Calculated properties

[DFT-PBEsol] yttrium platinum borocarbide [No. 139]: DOS within ~0.4 eV of E_F = 0.323 states/eV per atom, G_H = 88.59 GPa, E_VRH = 234.6 GPa, elastic stiffness c11 = 328.0 GPa, elastic stiffness c12 = 191.5 GPa, elastic stiffness c13 = 144.1 GPa
[vdW-DF2] Ca2Rh4NiB4 [Fmmm], Hf substituting for Ca, 1 in 8: DOS within ~0.4 eV of E_F = 0.251 states/eV per atom
[DFT-HSE06] Ir4Mg3Zr [No. 123], neutral Zr on the Mg site (site 1 of 3), calculated in a cell of 32 atoms: DOS within ~0.4 eV of E_F = 0.268 states/eV per atom
[DFT-PBEsol] Bi2BrEuO4 [No. 123]: DOS within ~0.4 eV of E_F = 0.659 states/eV per atom, degree of spin polarisation around E_F = 99.78 %, maximum atom-resolved spin moment = 6.066 Bohr magnetons
[BEEF-vdW] Mo2S8TaZr [No. 25], Bi incorporated on the Mo sublattice (site 1 of 2), substitution level 1/4: DOS within ~0.4 eV of E_F = 0.496 states/eV per atom
[r2SCAN+D3(BJ)+SOC] C3Nb5Ti [No. 146], neutral Nb vacancy (site 3 of 3), calculated in a cell of 36 atoms: DOS within ~0.4 eV of E_F = 0.589 states/eV per atom
[BEEF-vdW] CaHf2Ni9 [R-3m]: DOS within ~0.4 eV of E_F = 1.086 states/eV per atom, maximum atom-resolved spin moment = 0.000 Bohr magnetons
[r2SCAN+D3(BJ)] C2Ge3Si7 [No. 156], neutral Ge on the Si site (site 1 of 7), calculated in a cell of 36 atoms: DOS within ~0.4 eV of E_F = 0.093 states/eV per atom